First-principles data

Task: estimate the r²SCAN result for a Zn atom (neighbours O at 1.89, 1.98, 2.05 and 2.13 Å; nearest metal In at 2.83 Å; 2.56 Å from the defect) at interstitial H (charge 0; as H on metal; nearest metals Zn at 1.8 Å, Ga at 2.2 Å, Zn at 2.4 Å, Zn at 2.6 Å and Ga at 2.7 Å) in amorphous InGaZnO4 (cooled at 3 K/ps) (remark: a learned potential made the glass; this form is never the stable one in HSE06).
Answer: s-orbital spin population in the atom's PAW sphere -0.003 electrons, p component of the local spin magnetization in the PAW sphere -0.003 electrons and atomic d spin population ρ_d within the PAW radius 0.002 electrons

Q: What does LAK on r2SCAN geometries give for an In atom (neighbours O at 2.16, 2.16, 2.17 and 2.17 Å; nearest metal In at 3.14 Å; 1.96 Å from the defect) with the most spin in its sphere at an O vacancy (charge +1; the missing O was bonded to 3 In; nearest metals In at 2.0 Å, In at 2.1 Å, In at 2.5 Å, In at 3.4 Å and In at 3.7 Å) in amorphous In2O3 (remark: a learned potential made the glass; this form is never the stable one in HSE06)?
A: The s-orbital spin population in the atom's PAW sphere is 0.067 electrons, the p component of the local spin magnetization in the PAW sphere is 0.068 electrons and the atomic d spin population ρ_d within the PAW radius is 0.004 electrons.

Q: What does LAK on r2SCAN geometries give for a Zn atom (neighbours O at 1.87, 1.88 and 1.94 Å; H at 1.66 Å; nearest metal Zn at 3.06 Å; 1.66 Å from the defect) at interstitial H (charge 0; as H on metal; nearest metals Zn at 1.7 Å, Zn at 1.7 Å, Zn at 2.8 Å, Zn at 3.0 Å and Zn at 3.1 Å) in amorphous oxide with a metal composition of In:Ga:Zn = 1:3:6 (remark: a learned potential made the glass; the structure isn't a minimum in HSE06; this form is never the stable one in HSE06)?
A: The s-orbital spin population in the atom's PAW sphere is -0.008 electrons, the p component of the local spin magnetization in the PAW sphere is 0.015 electrons and the atomic d spin population ρ_d within the PAW radius is 0.059 electrons.

Q: What does r²SCAN give for an In atom (neighbours O at 2.07, 2.10, 2.13, 2.14 and 2.36 Å; nearest metal Ga at 3.13 Å; 4.28 Å from the defect) at an O vacancy (charge +1; the missing O was bonded to 1 In, 1 Ga and 2 Zn; nearest metals Zn at 1.8 Å, In at 2.0 Å, Zn at 2.3 Å, Ga at 2.5 Å and Zn at 3.2 Å) in amorphous oxide with a metal composition of In:Ga:Zn = 1:1:2 (remark: a learned potential made the glass; it may ionize in a larger cell; this form is never the stable one in HSE06)?
A: The s-orbital spin population in the atom's PAW sphere is 0.003 electrons, the p component of the local spin magnetization in the PAW sphere is 0.000 electrons and the atomic d spin population ρ_d within the PAW radius is 0.000 electrons.